compound	system	theory	remark	result
aqueous conversion of [B(HPO4)(OH)2]⁻ (trigonal planar, singlet, ligand bound by 1 phosphoryl O, protonated at phosphoryl O) to [B(HPO4)(OH)2(H2O)]⁻ (tetrahedral, singlet, ligand bound by 1 phosphoryl O, protonated at phosphoryl O)	balanced by liquid water; ligand, in any protonation state: phosphate	ωB97M-V/SMD//B3LYP-D4 with no outer waters	not checked against measurements	standard Gibbs energy change at 25 °C 32.3 kJ/mol
alpha-GaN	N-site Se (SeN), charge +1, no free-carrier scattering, 1e20 defects/cm³, averaged over directions	PBEsol (partly with r²SCAN force constants) + T-matrix and Boltzmann transport	the same calculation in r2SCAN missed its lab check on dopants that give free carriers; the defect's scattering is probably a little low	lattice thermal conductivity at 300 K (with only the defect's force-constant change) 144 W/(m K)
the gas-phase ion-pair formation e⁻ + AlMe2(SMe) → AlMe(SMe)⁺ + CH3⁻ + e⁻	-	PBE0-D3(BJ)//ωB97X-D3(BJ)	not checked against measurements	thermochemical threshold energy at 0 K 9.97 eV
low quartz (SiO<sub>2</sub>)	O-H pair (O<sub>i</sub>–H<sub>i</sub>), net spin 1 μB at charge 0 and 0 μB at charge -1, in a metastable form at charge -1	HISS	-	mass-weighted displacement ΔQ between the charge states (0/-1) 4.38 amu^½ Å; largest displacement of an atom between the charge states (0/-1) 0.50 Å